Compound	Case	Functional	Remark	TS energy vs. gas-phase reactant [eV]
reaction Rh(EtCp)(cod)* → Rh(cyclo[C(CHCH3)CHCHCHCH])(cod)* + H* on Rh(111) precovered with 7.6 O per nm²	1.57 nm² cell, cod: 1,5-cyclooctadiene	rev-vdW-DF2	this method missed its lab check on clean surfaces' barriers; the layer has a lower arrangement that the search missed; the layer rearranges into a higher form than its reference, and a lower one may exist; the search may have missed a lower arrangement of the layer; any barrier to entering the layer is left out	-0.56
the reaction HCOOH* → HCOO* + H* on Ru(10-15) precovered with 1.8 (EtCp) per nm²	1.69 nm² cell	rev-vdW-DF2	this method missed its lab check on clean surfaces' barriers; any barrier to entering the layer is left out	-0.85